Q: What does r2SCAN, from the optical spectrum give for monoclinic NO₁₅W₆ (space group Pm) (wavelength: 555, thickness: 200)?
A: The free-carrier plasma frequency ω_p is 3.59 eV.

Q: What does r2SCAN+rVV10, from the optical spectrum give for hexagonal B₄CdN₄ (space group P6̄m2)?
A: The free-carrier plasma frequency ω_p is 3.23 eV.

Task: estimate the r2SCAN, from the optical spectrum result for cubic Ba₃LaO₁₂Sn₄ (space group Im3̄m).
Answer: free-carrier plasma frequency ω_p 3.01 eV

Q: What does r2SCAN, from the optical spectrum give for Li16Cu32GaGe3Si12 (space group I4mm)?
A: The free-carrier plasma frequency ω_p is 4.73 eV.

Task: estimate the r2SCAN, from the optical spectrum result for rock-salt ScSe.
Answer: free-carrier plasma frequency ω_p 6.01 eV

Task: estimate the r2SCAN, from the optical spectrum result for rhombohedral Ga₇N₆ (space group R3m).
Answer: free-carrier plasma frequency ω_p 2.88 eV

Q: What does r2SCAN+rVV10, from the optical spectrum give for cubic GeLa₄Se₃ (space group Pm3̄m)?
A: The free-carrier plasma frequency ω_p is 3.56 eV.

Task: estimate the r2SCAN, from the optical spectrum result for 1T-Ta2CS2 (space group P-3m1).
Answer: free-carrier plasma frequency ω_p 4.12 eV

Q: What does r2SCAN, from the optical spectrum give for cubic Ca₄MgRu (space group F4̄3m)?
A: The free-carrier plasma frequency ω_p is 1.42 eV.

Task: estimate the r2SCAN, from the optical spectrum result for cubic La₃SrTe₄ (space group Pm3̄m).
Answer: free-carrier plasma frequency ω_p 4.22 eV

Q: What does r2SCAN, from the optical spectrum give for monoclinic Ga₂Li₅Mg₅ (space group C2/m)?
A: The free-carrier plasma frequency ω_p is 4.81 eV.